First-principles data

Within SevenNet-l3i5 (machine-learned potential), TbRu2B2 (I4/mmm) is found to have a volume of 14.2 Å³/atom.